| Crystal | Space group | Case | Method | Result |
|---|---|---|---|---|
| tetragonal Sn2Si3Ge5 | I-4m2 | - | DFT (PBEsol) | C44 51.48 GPa; isotropic Poisson ratio (VRH) 0.237; Vickers hardness predicted by an empirical model 6.525 GPa; polycrystalline longitudinal sound velocity 5.136 km/s; transverse sound velocity vt of the polycrystalline aggregate 3.014 km/s; θD^el 345.3 K |
| HfZr3Se8 | Amm2 | - | r2SCAN meta-GGA | calculated lowest direct bandgap 0.800 eV |
| ZnHgS2 | P3m1 | - | PET-OMat-S (machine-learned potential) | compression modulus 58 GPa |
| PtCuAl2 | P-3m1 | - | DFT (PBE) | density of states N(E) averaged over approximately EF ± 0.2 eV 0.413 states/eV per atom; mean carrier speed at the Fermi energy 8.395 10⁵ m/s |
| cubic lanthanum titanium trioxide | Pm-3m | under 3 GPa | DFT-LDA | density of states N(E) averaged over approximately EF ± 0.2 eV 0.388 states/eV per atom |
| orthorhombic ScHS2 | Cmc2_1 | - | PBE+D3(BJ) | ΔHf -1.33 eV/atom |
| trigonal Cu2GaAlO4 | P-3m1 | - | r2SCAN meta-GGA | calculated lowest direct bandgap 2.615 eV |
| VNbS4 | - | sheet | DFT (PBE) | vacuum work function 5.94 eV |